First-principles data

Q: What does ωB97M-V/SMD//B3LYP-D4 give for SiF$_{3}$–OZr(OH)$_{3}$ in an aqueous environment (starting species, no attack yet on the dash-marked bond)?
A: The WBI of the Si–O bond to the leaving group is 0.90, the IAO partial charge of the central Si is 2.12 e, the IAO charge on the leaving O is -0.98 e, the HOMO eigenvalue is -11.556 eV and the LUMO energy (may be a diffuse state) is 0.479 eV.